At the HISS level, the (010) surface of BeZn3SeTe3 [Cm] (10.3 Å film) shows an IP of 6.11 eV.

According to vdW-DF2, the (11-20) surface of LaAuZnAs2 [P3m1] (8.6 Å film) has an IP of 4.01 eV.

According to HSEsol, a substitutional S impurity at the O site in a sheet of Sr$_2$ZnO$_2$I$_2$ (1 of 8 replaced) has an IP of 6.00 eV.

According to r2SCAN+D3(BJ), a (10-10)-oriented BiInCs2I6 surface [R-3] (5.1 Å film) has an IP of 5.09 eV.

According to HSE06 hybrid DFT, the (010) surface of Cu$_2$CdSiS$_3$Se [Cm] (3.9 Å slab) has an IP of 6.30 eV.

According to r2SCAN meta-GGA, the (110) surface of FeBiO$_4$ [I4$_1$md] (4.8 Å slab) has an IP of 6.05 eV.

At the HSE06+D3(BJ) level, a sheet of NpSeO5 [P21/m] (1 layer) shows an IP of 8.12 eV.

At the HSE06 hybrid DFT level, the (11-20) surface of KZnSb [P63/mmc] (9.0 Å film) shows an IP of 4.27 eV.